Calculated properties

## sodium bromide (NaBr) [Fm-3m], in the NaCl lattice
GW (G0W0 from PBE) results
calculated band gap: 7.18 eV
experiment: unstrained NaBr (NaCl structure, Fm-3m): band gap = 7.5 eV

## MgCd3Se3Te [P3m1], +1.5% [11-20] uniaxial strain
GGA-PBEsol results
hole mass (harmonic mean over directions): 0.306 m_e
energy relative to the unstrained cell: 0.737 meV/atom
uniaxial stress, positive in tension: 0.576 GPa

## CuMgP [Pnma], strained +3.6% in shear between [001] and [010]
GGA-PBE results
energy relative to the unstrained cell: 2.913 meV/atom
shear stress: 1.734 GPa

## CoFeB2 [Pmn2_1], +3% [010] uniaxial strain
GGA-PBEsol results
volume: 7.7 Å³/atom

## AlInO3 [P6_3/mmc]
GGA-PBE results
hole mass (harmonic mean over directions): 1.494 m_e

## Pb8S3Se5 [Pm], +1.6% equibiaxial strain in (001), other strain components zero
rev-vdW-DF2 results
mean distance to the nearest neighbour: 2.992 Å
shortest distance from Pb to its first shell of neighbours: 2.928 Å
longest distance from Pb to its first shell of neighbours: 3.280 Å

## hcp thulium, +3% equibiaxial strain in (0001)
LDA results
remark: doubtful: the result may have an error that comes from the set-up or the analysis
density of states within about 0.2 eV of the Fermi level: 10.77 states/eV per atom
mean Fermi velocity: 0.335 10⁵ m/s
spin polarisation near the Fermi level: -90.54 %

## MnB4 [Immm], spins alternating (110) planes
LDA results
remark: doubtful: it includes the strain energy of another functional's geometry
energy relative to the ferromagnetic start: 16.62 meV per Mn atom

## TaNbO4 [P21/c]
MACE-MPA-0 (machine-learned potential) results
remark: without LO-TO splitting
highest zone-center phonon: 638 cm-1

## Zn2MgTe3 [P3m1]
PET-OMAD-S (machine-learned potential) results
volume: 29.7 Å³/atom

## HgZnSe2 [P3m1], -0.8% biaxial strain in the (10-10) plane
TPSS results
energy relative to the unstrained cell: 1.383 meV/atom
mean in-plane stress, positive in tension: -0.603 GPa

## Ge2Si [P3m1], -1% [11-20] uniaxial strain
r²SCAN results
lattice constant a: 3.931 Å
lattice constant c: 19.53 Å
density: 4.433 g/cm³
mean distance to the nearest neighbour: 2.404 Å
shortest distance from Si to its first shell of neighbours: 2.381 Å
longest distance from Si to its first shell of neighbours: 2.416 Å

## ZrHfSnSrO6 [R3m]
GGA-PBEsol results
remark: doubtful: it includes the strain energy of another functional's geometry
formation energy: -2.94 eV/atom

## Co3Ti3GeSi2 [P-62m]
GGA-PBE results
calculated band gap: 0.00 eV

## Sn2S3Te, isolated sheet
RPBE results
remark: doubtful: the cells may differ in a second way, such as a distortion that only some of them made, so their differences needn't come from the stated change
work function: 5.04 eV

## Al3SbAs2 [P3m1], -3% equibiaxial strain in (0001)
GGA-PBE results
volume: 24.5 Å³/atom